{"formula": "RuCoPtAg", "sg": "No. 47", "case": "at 3 GPa", "xc": "GGA-PBEsol", "longest Ru bond length in the first coordination shell [angstrom]": 2.726, "volume change [%]": -1.524}
{"formula": "Bi2AlFeO6", "sg": "No. 146", "case": "-1.5% uniaxial deformation along [0001]", "xc": "GGA-PBEsol", "remark": "not the ground state", "average Poisson strain [%]": 0.239}